With mTASK, we obtain for Rb2AuCl (R3m, no. 160) (remark: doubtful) a me* of 0.75 m₀.
With DFT (r2SCAN), we obtain for Ge4SnSi2C (Pm, no. 6) an enthalpy of formation of 0.40 eV atom⁻¹.
With r²SCAN+rVV10, we obtain for Rb2TeBr3Cl3 (Cm) an enthalpy of formation of -1.47 eV atom⁻¹.
With HSE06+BSE, we obtain for CdI2-type silicon disulfide (P-3m1, no. 164) (P = 4.5 GPa) a binding energy of the first direct exciton of 0.222 eV and a BSE refractive index at 589 nm of 2.932.
With DFT (r2SCAN), we obtain for WRuCoPt (Pmmm, no. 47) (with the lattice vectors of WRuCoNi) a calculated Eg of 0.00 eV.
Calculations on AuAgCl6 (R-3) (-1.5% biaxial strain in the (0001) plane, other dimensions held) with r²SCAN+D3(BJ)-ATM yield an energy relative to the unstrained structure of 1.763 meV atom⁻¹ and a mean in-plane stress σ∥ (positive = tensile) of -0.852 GPa.
With rVV10, we obtain for fluorine (Fmmm, no. 69) (P = 2 GPa) (remark: doubtful: two programs disagree under rVV10) a mean atomic volume of 12.4 Å³ per atom.
With HSE12, we obtain for CaZnGe (F-43m, no. 216) a mean atomic volume of 22.0 Å³ per atom.
Calculations on layered hexagonal MgMoN2 (+1.6% uniaxial strain parallel to [11-20]) with DFT-PBEsol yield a calculated minimum direct energy gap of 1.514 eV.
With optB88-vdW, we obtain for Nb2Ru (P-3m1, no. 164) a density of electronic states g(E) within roughly 0.2 eV on either side of the Fermi level of 0.528 states/eV per atom.
With DFT (r2SCAN), we obtain for dititanium carbide (P42/mnm, no. 136) a density of electronic states g(E) within roughly 0.2 eV on either side of the Fermi level of 0.614 states/eV per atom, an unscreened plasma energy averaged over polarisation directions of 3.944 eV and a product of resistivity and electron mean free path, averaged over directions of 11.33 10⁻¹⁶ Ω m².
With DFT-PBEsol, we obtain for LiLuPdSn (F-43m, no. 216) (remark: doubtful) an ε(0) of 26.6.
Calculations on Mg2ZnN2 (C2/m, no. 12) with DFT-PBEsol (remark: doubtful) yield an orientationally averaged effective hole mass (harmonic average) of 0.377 m₀.
With PET-MAD-S 1.6 (machine-learned potential), we obtain for Sr2GeTe2F2 (P-4m2, no. 115) an enthalpy of formation of -2.33 eV atom⁻¹.
Calculations on PdNiSi2 (Pmn21) with WC yield a density of electronic states g(E) within roughly 0.2 eV on either side of the Fermi level of 0.300 states/eV per atom.
With hybrid DFT (HSE06), we obtain for ordered Ge0.5Sn0.5S (Amm2, no. 38) a calculated minimum direct energy gap of 1.290 eV.
Calculations on YPd (Cmcm, no. 63) (-1.2% uniaxial strain parallel to [010]) with hybrid DFT (HSE06) yield a mean atomic volume of 22.4 Å³ per atom.
Calculations on Ti4Al3 (I4/mmm, no. 139) (with the lattice vectors of V4Al3) with DFT (r2SCAN) yield an average nearest-neighbor distance of 2.624 Å and an average distance from the Ti site to its 9 nearest neighbors of 2.672 Å.
With r²SCAN+SOC, we obtain for CoMn (Pm-3m, no. 221) a calculated Eg of 0.00 eV.
With PET-OMat-S (machine-learned potential), we obtain for Y2In2AlN5 (R-3m) a mean atomic volume of 12.8 Å³ per atom.
With hybrid DFT (HSE06), we obtain for CaRuCdH6 (Cm, no. 8) (with the lattice vectors of BaRuCdH6) a calculated minimum direct energy gap of 2.636 eV.
With optB88-vdW, we obtain for W3Te5Se (Cm, no. 8) a calculated Eg of 0.89 eV.
With DFT-PBEsol, we obtain for Ti3Pt3PbSi2 (Imm2, no. 44) an enthalpy of formation of -0.81 eV atom⁻¹.
With MACE-MPA-0 (machine-learned potential), we obtain for InGaBAlP4 (Pm, no. 6) (-1.2% uniaxial strain parallel to [001]) an energy relative to the unstrained structure of 1.027 meV atom⁻¹ and a uniaxial stress (tension positive) of -1.385 GPa.